DFT results

[r2SCAN+rVV10] TiO2:Ge (rutile, 1 Ge_Ti in 16 f.u.), at zero stress (remark: not checked against measurements): energy relative to 0.937 rutile TiO2 + 0.063 rutile GeO2 = 11.7 meV per formula unit